{"compound": "BiSrBS₄", "space_group": "#2", "method": "r²SCAN", "lattice constant a [angstrom]": 6.200, "lattice constant b [angstrom]": 7.598, "c lattice constant [angstrom]": 7.867}
{"compound": "akimotoite (MgSiO3)", "space_group": "R-3", "system": "Zr substituting for Mg, 1 in 8", "method": "r²SCAN", "lattice constant a [angstrom]": 4.757, "c lattice constant [angstrom]": 13.88, "mean distance between the dopant and its 6 nearest neighbours [angstrom]": 2.218, "volume change per atom [%]": 3.458}
{"compound": "NiCoFe₃", "space_group": "#160", "method": "PBEsol", "remark": "not the ground state", "lattice constant a [angstrom]": 2.456, "c lattice constant [angstrom]": 30.51, "theoretical density [g/cm³]": 8.910, "mean nearest-neighbour (NN) spacing [angstrom]": 2.450, "smallest interatomic separation [angstrom]": 2.440}
{"compound": "Ti₂PbCaO₆", "space_group": "#38", "method": "PBEsol", "lattice constant a [angstrom]": 3.757, "lattice constant b [angstrom]": 7.547, "c lattice constant [angstrom]": 8.773}
{"compound": "Cd₃Pb₃S₅Se", "space_group": "#1", "method": "r²SCAN", "lattice constant a [angstrom]": 4.057, "lattice constant b [angstrom]": 7.034, "c lattice constant [angstrom]": 10.78}
{"compound": "Mo₆Ta", "space_group": "#148", "system": "substitutional niobium on the tantalum site, 1 of 5 replaced", "method": "r²SCAN", "lattice constant a [angstrom]": 11.84, "c lattice constant [angstrom]": 2.755, "mean distance between the dopant and its 8 nearest neighbours [angstrom]": 2.755, "volume change per atom [%]": -0.002}
{"compound": "Ta₂ScK₃O₉", "space_group": "#164", "method": "r²SCAN", "lattice constant a [angstrom]": 5.731, "c lattice constant [angstrom]": 7.036}
{"compound": "Nb₂Ta₃TiC₃", "space_group": "#156", "method": "r²SCAN", "lattice constant a [angstrom]": 3.106, "c lattice constant [angstrom]": 14.85}
{"compound": "pyrite-type PdN₂", "system": "substitutional cadmium on the palladium site, with 6.25% cadmium", "method": "r²SCAN", "lattice constant a [angstrom]": 5.046, "mean distance between the dopant and its 6 nearest neighbours [angstrom]": 2.315}
{"compound": "Ba2AgZn7", "space_group": "P-4m2", "system": "Au substituting for Zn (site 3 of 5), 1 in 28", "method": "r²SCAN", "remark": "doubtful: the k-mesh, or the interpolation on it, may be too coarse", "lattice constant a [angstrom]": 4.597, "c lattice constant [angstrom]": 10.53}
{"compound": "Cu4Al", "space_group": "P213", "system": "Hg substituting for Al, 1 in 8", "method": "r²SCAN", "lattice constant a [angstrom]": 6.285, "mean distance between the dopant and its 12 nearest neighbours [angstrom]": 2.641, "volume change per atom [%]": 1.856}
{"compound": "Sb₄SeTe₅", "space_group": "#44", "method": "PBEsol", "lattice constant a [angstrom]": 4.328, "lattice constant b [angstrom]": 6.172, "c lattice constant [angstrom]": 22.22, "theoretical density [g/cm³]": 6.737, "mean nearest-neighbour (NN) spacing [angstrom]": 3.024, "smallest interatomic separation [angstrom]": 2.934}
{"compound": "Cu3Au-type Cu₃Pd", "system": "substitutional bismuth on the palladium site, 1 of 8 replaced", "method": "r²SCAN", "lattice constant a [angstrom]": 3.706, "mean distance between the dopant and its 12 nearest neighbours [angstrom]": 2.713, "volume change per atom [%]": 2.807}
{"compound": "In₇Ir₃", "space_group": "#229", "method": "r²SCAN", "lattice constant a [angstrom]": 9.451}
{"compound": "Y₆As₂SbBi₃", "space_group": "#2", "system": "substitutional lanthanum on the yttrium site (next to 3 As and 3 Bi), 1 of 18 replaced", "method": "r²SCAN", "lattice constant a [angstrom]": 4.339, "lattice constant b [angstrom]": 8.739, "c lattice constant [angstrom]": 9.745, "mean distance between the dopant and its 6 nearest neighbours [angstrom]": 3.143, "volume change per atom [%]": 1.014}
{"compound": "HgCd₄S₄Se", "space_group": "#1", "system": "substitutional chlorine on the sulfur site (site 4 of 4), 1 of 16 replaced", "method": "r²SCAN", "lattice constant a [angstrom]": 4.225, "lattice constant b [angstrom]": 5.969, "c lattice constant [angstrom]": 11.16, "mean distance between the dopant and its 4 nearest neighbours [angstrom]": 2.869, "volume change per atom [%]": 1.677}